First-principles data

Q: What does rev-vdW-DF2 give for S (#23)?
A: The D_calc is 2.00 g/cm³ and the signed distance to the hull of all other phases (positive above) is 14 meV atom⁻¹.
When S (S8 molecular solid, Fddd) is measured, the density is 2.07 g/cm³ (298 K).

Q: What does r2SCAN give for V2GaSn (I4/mmm)?
A: The formation enthalpy is -0.1 eV per atom.

Q: What does G0W0 with spin-orbit coupling give for AgNbO₃ (silver niobium oxide) (#15)?
A: The theoretical band gap is 3.9 eV.
In the lab, AgNbO3 (phase not stated) shows a band gap of 2.9 eV.

Q: What does r2SCAN give for a (101)-oriented surface of Na₂NiCoO₄ (sodium nickel cobalt oxide) (#15)?
A: The surface formation energy is 0.8 J m-2.

Q: What does r2SCAN give for BaZrNbSe₅ (barium zirconium niobium selenide) (#1)?
A: The maximum local magnetic moment is 0.80 μB, the magnetization is 0.00 T and the magnitude of the spin polarisation of the Fermi-level density of states is 0.00 %.

Task: estimate the r2SCAN result for Ni₁₂Ga₇GeAs₄ (#6).
Answer: magnetic moment 0.0 μB per atom

Q: What does r2SCAN+rVV10 give for Mg2Sc2Te5 (Cm)?
A: The D_calc is 4.83 g/cm³, the signed distance to the hull of all other phases (positive above) is 21 meV atom⁻¹ and the energy of cohesion is 3.97 eV per atom.

Q: What does r2SCAN+rVV10 give for LaYIrO5 (P21)?
A: The formation enthalpy is -2.7 eV per atom.

Task: estimate the r2SCAN+U result for LiCuZnCrO₄ (#10) (remark: the magnetic order is undecided).
Answer: maximum local magnetic moment 2.46 μB, magnetization 0.31 T and lowest energy among non-FM spin configurations, referenced to FM -29 meV per magnetic atom

Q: What does r2SCAN give for ordered In₀.₅Ga₂.₅N₂ (#156)?
A: The D_calc is 6.39 g/cm³ and the signed distance to the hull of all other phases (positive above) is 25 meV atom⁻¹.

Task: estimate the HSE06 result for Sr₂ZnCoO₄ (strontium zinc cobalt oxide) (#26).
Answer: theoretical band gap 3.3 eV

Task: estimate the r2SCANh result for LiFe(SO₄)F (#2) (remark: the magnetic order is undecided).
Answer: magnetic moment 0.0 μB per atom

Task: estimate the r2SCAN+rVV10 result for Ba₂Sr₄PbSnO₂ (#65).
Answer: V/N 29 Å³/atom

Q: What does PBE0 give for Ca₄Pd₃RhF₁₆ (calcium palladium rhodium fluoride) (#2)?
A: The theoretical lowest direct bandgap is 3.37 eV and the D_calc is 4.34 g/cm³.

Task: estimate the r2SCAN result for La₂Nb₂O₇ (lanthanum niobium oxide) (#227).
Answer: formation enthalpy -3.3 eV per atom

Task: estimate the r2SCAN+DMFT at 600 K with a fixed double counting, paramagnetic result for Ti₇VRu₁₆Ge₈ (titanium vanadium ruthenium germanide) (#225) (double counting: fixed, bands: r2scan, kelvin: 600).
Answer: DMFT bandgap E_g in the PM phase 0.0 eV, largest dynamically screened local magnetic moment along a single axis in the paramagnetic phase (DMFT) 1.12 μB and largest instantaneous local magnetic moment along one axis from DMFT 1.93 μB